{"formula": "BSe", "case": "sheet, two layers, parallel, Se over B", "xc": "HSE06+D3", "CBM depth below vacuum [eV]": 2.74}
{"formula": "SnZnS2", "case": "sheet", "xc": "TASK", "remark": "doubtful", "CBM depth below vacuum [eV]": 2.36}
{"formula": "GaTeSiAs", "case": "sheet, two layers, turned 180°, Te over Si", "xc": "DFT (LDA)", "remark": "doubtful", "CBM depth below vacuum [eV]": 4.62}
{"formula": "GaSe", "case": "sheet, two layers, turned 180°, Se over a deeper Se", "xc": "r2SCAN+D4", "CBM depth below vacuum [eV]": 3.77}
{"formula": "NbS2H", "case": "sheet", "xc": "rev-vdW-DF2", "CBM depth below vacuum [eV]": 4.48}
{"formula": "Te2As2S", "case": "sheet, two layers, parallel, Te over S", "xc": "HSE06+D3", "CBM depth below vacuum [eV]": 3.87}
{"formula": "Ag2BrI", "case": "sheet, two layers, turned 180°, I over Br", "xc": "DFT (LDA)", "remark": "doubtful", "CBM depth below vacuum [eV]": 5.16}
{"formula": "PbAt2", "case": "sheet, two layers, turned 180°, At over a deeper At", "xc": "rev-vdW-DF2", "CBM depth below vacuum [eV]": 4.14}
{"formula": "CaMgSbI", "case": "sheet, two layers, turned 180°, I over Ca", "xc": "DFT (r2SCAN)", "CBM depth below vacuum [eV]": 3.54}
{"formula": "VSe2H", "case": "sheet, two layers, parallel, Se over V", "xc": "DFT (r2SCAN)", "CBM depth below vacuum [eV]": 4.40}
{"formula": "Te2Se", "case": "sheet", "xc": "r2SCAN+D3(BJ)", "remark": "doubtful", "CBM depth below vacuum [eV]": 4.92}
{"formula": "Sb2S2Te", "case": "sheet, two layers, parallel, S over S", "xc": "r2SCAN+D3(BJ)", "CBM depth below vacuum [eV]": 4.80}
{"formula": "Po3Bi2", "case": "sheet", "xc": "rev-vdW-DF2", "CBM depth below vacuum [eV]": 4.64}
{"formula": "Mg2Ga2S5", "case": "sheet", "xc": "HISS", "CBM depth below vacuum [eV]": 3.39}
{"formula": "Po2Bi2S", "case": "sheet", "xc": "rev-vdW-DF2", "CBM depth below vacuum [eV]": 4.47}
{"formula": "In2SeS", "case": "sheet, two layers, parallel, S over In", "xc": "r2SCAN+rVV10", "remark": "doubtful", "CBM depth below vacuum [eV]": 4.38}
{"formula": "NiO2", "case": "sheet, two layers, parallel, O over Ni", "xc": "DFT (LDA)", "CBM depth below vacuum [eV]": 7.16}
{"formula": "PbZnSeTe", "case": "sheet, two layers, turned 180°, Se over a hollow", "xc": "v2-sregTM", "remark": "doubtful", "CBM depth below vacuum [eV]": 4.32}
{"formula": "LaFI2", "case": "sheet", "xc": "HSE06+D3", "CBM depth below vacuum [eV]": 3.33}